DFT results

InScS$_2$ (P6$_3$/mmc), biaxial ε$_∥$ = -4.5%, (0001) plane; DFT (PBEsol); volume 20 Å³ per atom